Relaxed structures from a DFT study of F on O's site in Y2O3 (Ia-3)

They can include metastable forms and reference structures, such as a clean host or a free molecule. Learned potentials proposed many of the starting structures, and made any amorphous part.

A periodic cell (FO95Y64, charge -1), relaxed in HSE06:
160
Lattice="0 -10.6089 -10.6089 -10.6089 10.6089 0 10.6089 0 -10.6089" pbc="T T T"
O 6.8 -6.683 -20.184
O 9.569 -9.116 -19.841
O 1.381 -1.044 -19.722
Y 7.614 -5.304 -18.572
Y -2.304 0.001 -18.571
Y 5.31 -2.651 -18.221
Y 0.001 2.656 -18.213
O 9.233 -6.345 -17.402
O 3.935 -4.245 -17.413
O 1.384 1.048 -17.406
O 6.368 -6.792 -17.304
O -1.045 -1.49 -17.3
O 1.053 -3.836 -17.249
O 6.812 -3.914 -16.974
O 3.819 -1.367 -16.96
O -1.492 1.382 -16.966
Y 7.964 -7.605 -15.917
Y 5.323 -5.299 -15.914
Y 2.659 -2.968 -15.925
Y -2.641 -2.312 -15.911
Y -0.004 -0.001 -15.917
Y 5.305 -0.001 -15.906
Y 2.65 2.302 -15.911
O 3.965 -6.706 -14.908
O -1.448 -3.936 -14.858
O 9.121 -3.926 -14.87
O 1.479 -1.367 -14.88
O -3.812 1.381 -14.873
F 1.432 -6.642 -14.483
O 4.225 -3.837 -14.536
O -4.264 -1.493 -14.533
O 6.337 -1.5 -14.533
O -1.401 -1.018 -14.453
O 1.042 1.49 -14.534
O -1.029 3.812 -14.535
O 3.912 -9.557 -14.41
O 6.729 -6.342 -14.428
O 3.919 1.043 -14.422
Y 5.325 -7.951 -13.62
Y -0.039 -2.614 -13.553
Y 2.961 -5.374 -13.28
Y -2.315 -5.304 -13.266
Y -3.005 -0.001 -13.265
Y 2.3 -0.005 -13.264
Y 7.616 0.002 -13.255
Y -2.293 5.304 -13.261
Y 0.072 -7.889 -12.963
Y -5.308 -2.652 -12.911
Y 5.285 -2.674 -12.914
Y 0.003 2.651 -12.913
O -3.938 -4.258 -12.097
O 6.693 -4.264 -12.1
O -6.685 -1.052 -12.092
O 3.923 -1.047 -12.103
O -1.379 1.044 -12.105
O 1.381 4.264 -12.108
O 4.268 -6.811 -11.988
O -1.079 -3.789 -11.976
O 1.034 -1.457 -11.98
O -4.251 1.483 -11.985
O 6.351 1.491 -11.99
O 4.258 3.814 -11.992
O -1.042 6.797 -11.987
O 1.422 -6.334 -11.939
O 1.505 -9.223 -11.657
O -1.466 -6.67 -11.659
O -3.821 -1.38 -11.652
O 6.792 -1.384 -11.653
O 1.493 1.387 -11.658
O -1.487 3.922 -11.654
O 3.84 -3.94 -11.637
Y 2.651 -7.605 -10.578
Y 0.013 -5.283 -10.61
Y 5.304 -5.309 -10.615
Y -2.661 -2.994 -10.602
Y -7.96 -2.301 -10.605
Y 2.648 -2.323 -10.631
Y -5.307 0.003 -10.612
Y 0.003 0.006 -10.604
Y 5.303 -0.003 -10.608
Y -2.652 2.302 -10.612
Y 7.977 2.313 -10.628
Y 2.653 3 -10.613
Y 0.003 5.305 -10.612
Y -2.652 7.608 -10.608
O -1.491 -1.374 -9.566
O 3.814 1.381 -9.564
O -3.802 3.92 -9.557
O 1.484 6.692 -9.561
O -1.484 9.227 -9.566
O 1.494 -3.911 -9.542
O -6.784 1.372 -9.548
O 1.036 3.81 -9.269
O 1.043 -6.784 -9.185
O -4.269 -3.817 -9.229
O -6.348 -1.49 -9.227
O 4.259 -1.491 -9.23
O -1.052 1.488 -9.237
O -4.252 6.792 -9.224
O -1.385 -4.243 -9.106
O 1.38 -1.036 -9.117
O -3.924 1.041 -9.12
O 6.688 1.046 -9.123
O -6.677 4.26 -9.105
O 3.929 4.258 -9.126
O -1.376 6.348 -9.115
Y 0.001 -2.647 -8.303
Y 5.303 2.65 -8.298
Y -5.298 2.652 -8.303
Y 0.002 7.949 -8.29
Y -7.606 0.004 -7.957
Y -2.307 -0.002 -7.957
Y 2.313 5.308 -7.966
Y 2.302 -5.301 -7.95
Y 2.996 0.013 -7.944
Y -2.991 5.304 -7.947
Y 0.003 2.647 -7.63
Y -5.304 7.961 -7.61
O -3.927 -1.038 -6.792
O 1.372 1.044 -6.781
O -1.369 4.249 -6.78
O -6.683 6.354 -6.794
O -3.924 9.566 -6.793
O 1.044 -3.813 -6.679
O -1.059 -1.505 -6.691
O -6.344 1.495 -6.679
O 4.249 1.503 -6.675
O -4.27 3.824 -6.689
O 1.506 3.9 -6.483
O -1.498 1.371 -6.358
O 3.813 -1.379 -6.347
O -9.117 3.926 -6.334
O -3.813 6.684 -6.345
Y -2.655 -2.306 -5.303
Y -0.002 -0.018 -5.309
Y 5.288 0.016 -5.306
Y -2.677 2.984 -5.31
Y -10.606 5.305 -5.303
Y -5.31 5.305 -5.304
Y -7.956 7.604 -5.304
Y 2.598 2.367 -5.238
Y 0.05 5.189 -5.246
O 1.486 -1.415 -4.262
O -3.827 1.371 -4.255
O -6.805 3.923 -4.261
O 1.004 1.37 -3.91
O -1.181 3.779 -3.915
O -6.353 6.794 -3.922
O -1.39 -1.061 -3.813
O -3.965 4.268 -3.81
O -9.229 6.34 -3.812
Y -0.001 -2.657 -3.002
Y -5.311 2.652 -2.998
Y 2.294 -0.013 -2.657
Y -7.609 5.304 -2.653
O -1.369 1.057 -1.501
O -9.568 9.114 -1.377
O -6.803 6.683 -1.04
Y 0 0.016 -0.015
Y -5.304 5.301 -0.001

A periodic cell (FO95Y64, charge +1), relaxed in HSE06:
160
Lattice="0 -10.6089 -10.6089 -10.6089 10.6089 0 10.6089 0 -10.6089" pbc="T T T"
Y 10.572 -10.516 -21.133
O 6.794 -6.685 -20.174
O 9.56 -9.103 -19.829
O 1.397 -1.043 -19.78
Y 7.609 -5.304 -18.567
Y -2.322 0 -18.547
Y 5.318 -2.659 -18.201
Y 0.005 2.66 -18.204
O 9.23 -6.351 -17.405
O 3.927 -4.26 -17.402
O 1.378 1.035 -17.412
O 6.35 -6.792 -17.292
O 1.046 -3.81 -17.299
O -1.049 -1.49 -17.3
O 6.8 -3.922 -16.954
O 3.817 -1.38 -16.96
O -1.493 1.38 -16.96
Y 7.956 -7.609 -15.915
Y 5.305 -5.302 -15.912
Y 2.652 -2.999 -15.911
Y -2.653 -2.31 -15.91
Y -0.002 -0.004 -15.909
Y 2.655 2.3 -15.91
O 3.822 -6.683 -14.869
O -1.491 -3.926 -14.87
O 9.122 -3.926 -14.882
O 1.487 -1.381 -14.87
O -3.815 1.383 -14.869
O 4.261 -3.815 -14.531
O -4.269 -1.488 -14.532
O 6.351 -1.488 -14.532
O 1.043 1.49 -14.536
O -1.045 3.816 -14.534
O 3.931 -9.555 -14.423
O 6.692 -6.343 -14.419
O 1.38 -4.263 -14.423
O -1.385 -1.047 -14.424
O 3.924 1.044 -14.425
Y 5.317 -7.941 -13.609
Y 0 -2.654 -13.607
Y -2.304 -5.304 -13.264
Y 3 -5.304 -13.261
Y -3.001 0 -13.263
Y 2.303 -0.002 -13.26
Y 7.605 -0.002 -13.258
Y -2.307 5.294 -13.258
Y -0.003 -7.954 -12.919
Y -5.306 -2.657 -12.916
Y 5.303 -2.652 -12.911
Y 0.002 2.65 -12.914
O 1.381 -6.37 -12.1
O -3.927 -4.257 -12.104
O 6.699 -4.257 -12.095
O -6.746 -1.063 -12.078
O 3.924 -1.045 -12.098
O -1.384 1.05 -12.099
O 1.38 4.263 -12.099
O 4.262 -6.796 -11.989
O -1.046 -3.819 -11.989
O 1.043 -1.49 -11.989
O -4.265 1.49 -11.989
O 6.351 1.491 -11.991
O 4.26 3.814 -11.992
O -1.011 6.83 -12
O 1.495 -9.277 -11.66
O -1.491 -6.693 -11.658
O 3.818 -3.926 -11.654
O -3.834 -1.379 -11.656
O 6.794 -1.378 -11.651
O 1.488 1.382 -11.655
O -1.49 3.937 -11.652
Y 2.659 -7.611 -10.608
Y -0.002 -5.308 -10.609
Y 5.308 -5.302 -10.608
Y -2.654 -3 -10.609
Y 2.651 -2.305 -10.61
Y -5.295 0.015 -10.61
Y 0 -0.001 -10.611
Y 5.299 -0.002 -10.607
Y -2.649 2.307 -10.608
Y 7.934 2.314 -10.615
Y 2.652 2.999 -10.609
Y 0.006 5.303 -10.608
Y -2.653 7.617 -10.609
Y -7.863 -2.333 -10.527
O 1.488 -3.929 -9.566
O -1.493 -1.381 -9.564
O -6.794 1.375 -9.564
O 3.813 1.381 -9.563
O -3.813 3.926 -9.563
O 1.501 6.695 -9.568
O -1.476 9.251 -9.57
O 1.045 -6.807 -9.231
O -4.263 -3.817 -9.227
O -6.33 -1.5 -9.217
O 4.258 -1.49 -9.225
O -1.046 1.492 -9.227
O 1.043 3.822 -9.23
O -4.256 6.801 -9.229
O -1.382 -4.263 -9.122
O 1.379 -1.046 -9.119
O -3.925 1.043 -9.123
O 6.685 1.048 -9.118
O -6.686 4.257 -9.124
O 3.924 4.261 -9.12
O -1.374 6.363 -9.125
Y 0 -2.654 -8.307
Y -5.301 2.657 -8.304
Y 5.302 2.654 -8.303
Y 0.001 7.96 -8.307
Y 2.307 -5.303 -7.962
Y -2.299 0.002 -7.959
Y 2.998 -0.001 -7.959
Y -2.997 5.308 -7.957
Y 2.307 5.303 -7.953
Y -7.603 0.01 -7.945
Y -0.002 2.655 -7.611
Y -5.309 7.953 -7.609
O -3.919 -1.042 -6.791
O 1.381 1.045 -6.791
O -1.38 4.261 -6.797
O -6.689 6.351 -6.791
O -3.929 9.564 -6.793
O 1.045 -3.813 -6.681
O -1.035 -1.485 -6.679
O -6.35 1.488 -6.687
O 4.261 1.492 -6.684
O -4.259 3.816 -6.687
O -9.117 3.919 -6.353
O 1.492 3.928 -6.353
O 3.806 -1.377 -6.337
O -1.482 1.378 -6.342
O -3.818 6.685 -6.35
Y -2.665 -2.291 -5.318
Y -5.305 0.003 -5.3
Y 0.002 0.008 -5.308
Y 5.314 0.001 -5.315
Y 2.658 2.325 -5.326
Y -2.653 3.001 -5.305
Y -10.602 5.283 -5.321
Y -5.303 5.302 -5.305
Y -0.002 5.309 -5.306
Y -7.951 7.606 -5.302
O -3.811 1.379 -4.258
O -6.797 3.921 -4.261
O 1.491 -1.385 -4.183
O 1.063 1.499 -3.93
O -1.041 3.81 -3.925
O -6.356 6.79 -3.919
O -1.378 -1.052 -3.814
O -3.924 4.259 -3.817
O -9.236 6.338 -3.823
Y -0.057 -2.716 -3.088
Y -5.304 2.651 -3.004
Y 2.36 0.063 -2.703
Y -7.606 5.293 -2.653
O -1.37 1.029 -1.473
F -9.601 9.078 -1.36
O -6.791 6.682 -1.033
Y -5.297 5.295 -0.001

A periodic cell (FO95Y64, charge +1), relaxed in HSE06:
160
Lattice="0 -10.6089 -10.6089 -10.6089 10.6089 0 10.6089 0 -10.6089" pbc="T T T"
O 6.796 -6.685 -20.175
O 9.562 -9.118 -19.84
O 1.379 -1.042 -19.727
Y 7.61 -5.307 -18.569
Y -2.306 0.003 -18.571
Y 5.325 -2.647 -18.239
Y -0.003 2.655 -18.221
O 9.226 -6.351 -17.406
O 3.929 -4.242 -17.413
O 1.379 1.039 -17.404
O 6.34 -6.787 -17.292
O -1.046 -1.49 -17.289
O 1.05 -3.81 -17.246
O 6.789 -3.923 -16.959
O 3.812 -1.374 -16.968
O -1.487 1.379 -16.957
Y 2.701 -2.945 -15.977
Y 7.958 -7.604 -15.916
Y 5.307 -5.303 -15.922
Y -2.665 -2.299 -15.924
Y 0 0.009 -15.929
Y 2.653 2.303 -15.915
O 3.813 -6.683 -14.862
O -1.439 -3.909 -14.871
O 9.118 -3.926 -14.868
O 1.468 -1.442 -14.851
O -3.818 1.385 -14.872
O 4.182 -3.813 -14.529
O -4.259 -1.488 -14.534
O 6.336 -1.499 -14.537
O 1.046 1.47 -14.535
O -1.046 3.811 -14.533
O 3.922 -9.563 -14.426
O 6.678 -6.34 -14.429
F 1.359 -4.296 -14.383
O -1.393 -1.025 -14.414
O 3.922 1.035 -14.426
Y 5.317 -7.97 -13.623
Y -0.083 -2.559 -13.581
Y -2.303 -5.303 -13.265
Y -3.018 0.012 -13.255
Y 2.306 -0.002 -13.257
Y 7.607 -0.005 -13.258
Y -2.303 5.304 -13.26
Y 3.087 -5.362 -13.198
Y -0.001 -7.958 -12.922
Y -5.309 -2.653 -12.915
Y 5.301 -2.647 -12.911
Y -0.001 2.65 -12.914
O 1.39 -6.317 -12.135
O -3.92 -4.26 -12.104
O 6.68 -4.26 -12.101
O 3.918 -1.052 -12.095
O -6.688 -1.044 -12.099
O -1.383 1.041 -12.097
O 1.379 4.258 -12.095
O 4.272 -6.792 -11.989
O -1.042 -3.804 -12
O 1.032 -1.487 -11.987
O -4.265 1.495 -11.992
O 6.348 1.486 -11.991
O 4.26 3.813 -11.988
O -1.044 6.792 -11.985
O 1.485 -9.214 -11.658
O -1.485 -6.679 -11.668
O -3.817 -1.378 -11.654
O 6.79 -1.385 -11.656
O 1.494 1.377 -11.657
O -1.488 3.922 -11.651
O 3.822 -3.932 -11.644
Y 2.648 -7.612 -10.599
Y -0.002 -5.298 -10.608
Y -2.657 -2.998 -10.608
Y -7.958 -2.305 -10.61
Y 2.651 -2.302 -10.598
Y -5.307 0 -10.612
Y 0 0.007 -10.6
Y 5.304 0.001 -10.607
Y -2.652 2.304 -10.61
Y 7.956 2.307 -10.613
Y 2.654 2.999 -10.61
Y -5.289 5.311 -10.588
Y -0.001 5.302 -10.606
Y -2.648 7.611 -10.611
O 1.489 -3.925 -9.568
O -1.49 -1.381 -9.566
O -6.8 1.386 -9.571
O 3.815 1.38 -9.564
O -3.814 3.925 -9.563
O -1.486 9.227 -9.563
O 1.49 6.685 -9.544
O 1.042 -6.795 -9.242
O -4.256 -3.813 -9.233
O -6.35 -1.483 -9.231
O 4.26 -1.493 -9.227
O -1.045 1.489 -9.229
O 1.048 3.813 -9.221
O -4.257 6.796 -9.224
O -1.38 -4.262 -9.128
O 1.382 -1.045 -9.119
O -3.927 1.045 -9.122
O 6.686 1.044 -9.122
O -6.685 4.258 -9.122
O 3.924 4.263 -9.116
O -1.379 6.35 -9.107
Y -0.001 -2.653 -8.304
Y -5.304 2.651 -8.305
Y 5.305 2.652 -8.307
Y -0.002 7.963 -8.303
Y 2.304 -5.303 -7.956
Y -7.61 0.013 -7.973
Y -2.307 -0.004 -7.959
Y 3.003 0 -7.956
Y -3.014 5.309 -7.965
Y 2.309 5.301 -7.96
Y 0.005 2.628 -7.62
Y -5.309 7.959 -7.605
O -3.926 -1.044 -6.797
O 1.381 1.046 -6.796
O -1.39 4.255 -6.811
O -6.683 6.346 -6.796
O -3.923 9.563 -6.794
O 1.045 -3.817 -6.687
O -1.047 -1.491 -6.686
O -6.35 1.489 -6.688
O 4.257 1.493 -6.684
O -4.259 3.811 -6.685
O -1.491 1.38 -6.353
O -9.12 3.92 -6.355
O 3.815 -1.381 -6.349
O 1.473 3.934 -6.334
O -3.807 6.682 -6.341
Y -0.086 5.267 -5.398
Y 0.001 -5.305 -5.304
Y -2.65 -2.307 -5.304
Y -5.295 0.009 -5.307
Y -0.003 -0.006 -5.304
Y 5.299 -0.001 -5.308
Y 2.648 2.3 -5.303
Y -2.672 2.982 -5.305
Y -5.31 5.301 -5.301
Y -7.959 7.607 -5.304
O 1.488 -1.381 -4.26
O -3.817 1.375 -4.26
O -6.795 3.919 -4.258
O 1.041 1.489 -3.927
O -1.039 3.828 -3.947
O -6.349 6.791 -3.924
O -1.385 -1.047 -3.815
O -3.919 4.255 -3.815
O -9.23 6.347 -3.815
Y 0 -2.654 -3
Y -5.309 2.651 -2.996
Y 2.301 -0.002 -2.653
Y -7.612 5.304 -2.651
O -1.381 1.048 -1.497
O -9.565 9.122 -1.379
O -6.796 6.684 -1.043
Y -0.002 0.003 -0.003
Y -5.304 5.302 -0.005

A periodic cell (FO95Y64, net moment 1 μB), relaxed in HSE06:
160
Lattice="0 -10.6089 -10.6089 -10.6089 10.6089 0 10.6089 0 -10.6089" pbc="T T T"
O 6.803 -6.684 -20.182
O 9.567 -9.116 -19.838
O 1.379 -1.043 -19.722
Y 7.614 -5.307 -18.57
Y -2.303 0 -18.572
Y 5.325 -2.65 -18.239
Y 0 2.652 -18.208
O 9.232 -6.35 -17.402
O 3.94 -4.24 -17.421
O 1.383 1.036 -17.399
O 6.36 -6.788 -17.299
O -1.043 -1.495 -17.291
O 1.056 -3.841 -17.216
O 6.807 -3.916 -16.971
O 3.813 -1.371 -16.969
O -1.486 1.372 -16.955
Y 2.696 -2.943 -15.976
Y 7.968 -7.604 -15.915
Y 5.328 -5.303 -15.92
Y -2.648 -2.314 -15.918
Y -0.001 -0.001 -15.923
Y 2.651 2.298 -15.91
O 3.964 -6.709 -14.899
O -1.389 -3.937 -14.86
O 9.121 -3.926 -14.868
O 1.469 -1.43 -14.856
O -3.808 1.38 -14.873
F 1.413 -6.471 -14.503
O 4.154 -3.839 -14.532
O -4.256 -1.496 -14.534
O 6.327 -1.511 -14.537
O 1.043 1.465 -14.533
O -1.029 3.809 -14.534
O 3.917 -9.556 -14.414
O 6.725 -6.337 -14.432
O -1.396 -1.031 -14.425
O 3.917 1.032 -14.422
Y 5.337 -7.963 -13.628
Y -0.076 -2.568 -13.554
Y -2.316 -5.312 -13.268
Y -3.014 0.004 -13.257
Y 2.305 -0.01 -13.256
Y 7.616 0 -13.253
Y -2.292 5.305 -13.26
Y 3.023 -5.417 -13.243
Y 0.065 -7.878 -12.969
Y -5.31 -2.653 -12.913
Y 5.283 -2.667 -12.911
Y 0.003 2.646 -12.915
O -3.929 -4.257 -12.103
O 6.683 -4.263 -12.102
O 3.92 -1.055 -12.095
O -6.687 -1.048 -12.096
O -1.379 1.037 -12.105
O 1.381 4.259 -12.111
O 4.263 -6.803 -11.998
O -1.06 -3.796 -11.983
O 1.035 -1.476 -11.977
O -4.253 1.485 -11.986
O 6.351 1.488 -11.988
O 4.26 3.814 -11.992
O -1.044 6.798 -11.985
O 1.418 -6.297 -11.949
O 1.498 -9.204 -11.663
O -1.469 -6.666 -11.667
O -3.819 -1.38 -11.651
O 6.788 -1.388 -11.656
O 1.498 1.376 -11.661
O -1.486 3.92 -11.654
O 3.823 -3.944 -11.644
Y 0 -10.588 -10.627
Y 2.64 -7.602 -10.571
Y 0 -5.291 -10.582
Y -2.659 -2.997 -10.603
Y -7.961 -2.3 -10.609
Y 2.653 -2.317 -10.605
Y -5.309 0.002 -10.614
Y 0.004 0.005 -10.599
Y 5.306 -0.002 -10.604
Y -2.651 2.301 -10.613
Y 7.975 2.312 -10.627
Y 2.656 2.996 -10.618
Y -5.301 5.308 -10.601
Y 0.003 5.302 -10.615
Y -2.65 7.61 -10.609
O -1.489 -1.379 -9.569
O -6.791 1.378 -9.556
O 3.817 1.379 -9.563
O -3.809 3.922 -9.563
O -1.481 9.225 -9.563
O 1.491 -3.914 -9.54
O 1.483 6.693 -9.55
O 1.039 3.807 -9.274
O 1.039 -6.789 -9.186
O -4.263 -3.817 -9.235
O -6.349 -1.486 -9.23
O 4.262 -1.494 -9.224
O -1.052 1.482 -9.243
O -4.254 6.791 -9.221
O -1.387 -4.242 -9.103
O 1.383 -1.037 -9.114
O -3.926 1.043 -9.121
O 6.69 1.043 -9.121
O -6.68 4.261 -9.11
O 3.931 4.257 -9.128
O -1.376 6.347 -9.11
Y 0.001 -2.645 -8.297
Y 5.304 2.649 -8.3
Y -5.301 2.651 -8.305
Y 0 7.952 -8.293
Y -7.609 0.011 -7.97
Y -2.309 -0.006 -7.96
Y -3 5.303 -7.956
Y 2.318 5.299 -7.98
Y 2.304 -5.301 -7.942
Y 2.999 0.014 -7.94
Y 0.009 2.626 -7.645
Y -5.305 7.961 -7.603
O -3.929 -1.04 -6.795
O 1.374 1.042 -6.784
O -1.373 4.239 -6.794
O -6.682 6.355 -6.793
O -3.916 9.56 -6.787
O 1.046 -3.814 -6.677
O -1.057 -1.498 -6.687
O -6.346 1.49 -6.682
O 4.248 1.506 -6.673
O -4.271 3.821 -6.693
O 1.499 3.895 -6.496
O -1.499 1.371 -6.365
O 3.818 -1.378 -6.344
O -9.117 3.92 -6.333
O -3.802 6.678 -6.335
Y -2.651 -2.306 -5.302
Y -5.299 0.001 -5.3
Y -0.003 -0.008 -5.306
Y 5.289 0.013 -5.305
Y 2.606 2.372 -5.252
Y -2.693 2.968 -5.314
Y -0.01 5.166 -5.325
Y -10.605 5.306 -5.3
Y -5.315 5.301 -5.301
Y -7.958 7.61 -5.3
O 1.485 -1.399 -4.26
O -3.831 1.364 -4.256
O -6.806 3.917 -4.259
O 1.019 1.418 -3.92
O -1.187 3.776 -3.933
O -6.352 6.793 -3.922
O -1.392 -1.056 -3.813
O -3.964 4.264 -3.81
O -9.229 6.347 -3.81
Y 0 -2.651 -3.001
Y -5.315 2.649 -2.995
Y 2.296 -0.001 -2.658
Y -7.611 5.304 -2.653
O -1.367 1.066 -1.508
O -9.567 9.124 -1.378
O -6.801 6.683 -1.039
Y -5.301 5.299 -0.007

A periodic cell (FO95Y64, charge -1), relaxed in HSE06:
160
Lattice="0 -10.6089 -10.6089 -10.6089 10.6089 0 10.6089 0 -10.6089" pbc="T T T"
O 6.8 -6.689 -20.18
O 9.566 -9.114 -19.852
O 1.371 -1.039 -19.728
Y 7.612 -5.274 -18.601
Y -2.302 0.007 -18.575
Y 5.318 -2.655 -18.244
Y -0.003 2.663 -18.224
O 9.232 -6.331 -17.416
O 3.918 -4.245 -17.401
O 1.394 1.072 -17.431
O 6.342 -6.778 -17.302
O 1.044 -3.806 -17.266
O -1.043 -1.488 -17.346
O 6.792 -3.918 -16.953
O -1.481 1.398 -16.997
O 3.798 -1.375 -16.945
Y 0.016 0 -15.956
Y 7.955 -7.615 -15.92
Y 5.309 -5.305 -15.924
Y 2.664 -2.947 -15.941
Y -2.655 -2.275 -15.923
Y -5.284 0.008 -15.891
Y 2.653 2.309 -15.913
O 3.831 -6.696 -14.864
O -1.448 -3.886 -14.87
O 9.118 -3.918 -14.867
O 1.452 -1.417 -14.856
O -3.83 1.401 -14.909
O -1.437 -0.907 -14.611
O 1.057 1.486 -14.554
F 1.432 -4.425 -14.469
O 4.199 -3.812 -14.523
O -4.273 -1.5 -14.515
O 6.34 -1.497 -14.529
O -1.045 3.825 -14.541
O 3.917 -9.568 -14.423
O 6.686 -6.335 -14.426
O 3.934 1.044 -14.425
Y 5.355 -8.006 -13.621
Y -0.264 -2.423 -13.431
Y -2.281 -5.302 -13.265
Y 2.315 -0.012 -13.262
Y 7.607 -0.005 -13.258
Y -2.301 5.306 -13.263
Y 3.094 -5.374 -13.204
Y -2.916 -0.141 -13.13
Y 0.005 -7.958 -12.921
Y -5.312 -2.651 -12.894
Y 5.303 -2.649 -12.909
Y 0.005 2.656 -12.923
O 1.415 -6.354 -12.126
O -3.904 -4.268 -12.113
O 6.687 -4.258 -12.099
O -6.737 -1.04 -12.094
O 3.959 -1.044 -12.1
O -1.4 1.172 -12.111
O 1.382 4.269 -12.089
O 4.292 -6.802 -11.982
O -0.946 -3.971 -12.022
O 1.158 -1.512 -11.995
O -4.266 1.476 -11.969
O 6.351 1.485 -11.994
O 4.257 3.807 -11.99
O -1.041 6.804 -11.986
O 1.487 -9.222 -11.656
O -1.478 -6.725 -11.665
O 6.801 -1.384 -11.653
O 1.482 1.369 -11.687
O 3.837 -3.942 -11.643
O -3.994 -1.404 -11.551
O -1.497 3.965 -11.642
Y -2.543 -2.896 -10.749
Y -0.12 -0.105 -10.713
Y 2.656 -7.614 -10.599
Y -5.279 -5.283 -10.604
Y 0.005 -5.327 -10.594
Y -7.963 -2.302 -10.608
Y 2.657 -2.311 -10.593
Y -5.343 0.017 -10.605
Y 5.306 -0.001 -10.606
Y -2.656 2.32 -10.61
Y 7.957 2.302 -10.617
Y 2.641 2.979 -10.619
Y -5.286 5.309 -10.59
Y 0 5.303 -10.61
Y -2.647 7.61 -10.613
O 1.506 -3.944 -9.554
O 3.816 1.375 -9.569
O -3.818 3.938 -9.55
O -1.489 9.231 -9.583
O -6.827 1.401 -9.537
O 1.492 6.683 -9.55
O -1.515 -1.392 -9.441
O 1.072 -6.817 -9.227
O -4.289 -3.824 -9.218
O -6.385 -1.48 -9.211
O 4.274 -1.485 -9.222
O -1.081 1.481 -9.233
O 1.043 3.813 -9.228
O -4.258 6.805 -9.225
O -1.362 -4.262 -9.143
O 1.374 -1.075 -9.124
O 6.685 1.047 -9.122
O -3.949 1.058 -9.102
O -6.677 4.269 -9.118
O 3.92 4.254 -9.116
O -1.383 6.351 -9.111
Y -0.004 -2.652 -8.29
Y -5.307 2.655 -8.294
Y 5.303 2.655 -8.306
Y -0.003 7.963 -8.316
Y 2.311 -5.303 -7.95
Y -7.616 0.01 -7.959
Y 2.985 -0.007 -7.968
Y -3.015 5.315 -7.96
Y 2.31 5.298 -7.959
Y -2.32 0.006 -7.948
Y -0.003 2.618 -7.639
Y -5.308 7.968 -7.598
O -3.936 -1.045 -6.782
O 1.376 1.043 -6.796
O -1.39 4.257 -6.814
O -6.679 6.347 -6.789
O -3.925 9.57 -6.799
O 1.053 -3.817 -6.674
O -6.341 1.488 -6.677
O 4.25 1.493 -6.689
O -4.26 3.816 -6.679
O -1.04 -1.495 -6.646
O 3.809 -1.382 -6.351
O -1.484 1.386 -6.339
O -9.119 3.93 -6.343
O 1.471 3.931 -6.346
O -3.813 6.684 -6.35
Y -0.082 5.294 -5.385
Y -0.005 -5.303 -5.308
Y -2.654 -2.304 -5.302
Y -5.303 0.002 -5.302
Y -0.005 -0.003 -5.302
Y 2.654 2.303 -5.307
Y -2.665 2.988 -5.305
Y -5.299 5.313 -5.291
Y -7.955 7.608 -5.299
O 1.486 -1.382 -4.259
O -3.811 1.373 -4.263
O -6.79 3.924 -4.259
O -1.035 3.825 -3.951
O 1.043 1.493 -3.929
O -6.36 6.785 -3.921
O -1.385 -1.042 -3.805
O -3.918 4.246 -3.82
O -9.232 6.347 -3.807
Y -0.002 -2.652 -3.001
Y -5.307 2.654 -2.995
Y 2.295 -0.002 -2.655
Y -7.607 5.303 -2.644
O -1.377 1.036 -1.504
O -9.581 9.119 -1.379
O -6.801 6.682 -1.038
Y -0.003 0.004 -0.006
